Computed values

We ran rev-vdW-DF2 on r2SCAN+rVV10 geometries on the reaction Si-CH3 + HCl → Si-Cl + CH4 of one molecule with one Si-CH3 bond in organosilicate glass (SiCOH) with CH3/Si = 1/3 (Si30C10O55H30 model) (one bond selected for low E_TS, r = 1.84 Å, θ(Si–C–X) = 111°/111°/111°, nearest neighbors of attacked Si: 3 O and 1 C, of leaving C: 3 H and 1 Si) (remark: the same calculation in r2SCAN+rVV10 missed its lab check on reaction energies; the glass is a bond-switching model) and found that its reaction energy E_rxn (w.r.t. the isolated molecule and bare glass, by-product outgassed, negative if downhill) is -0.92 eV.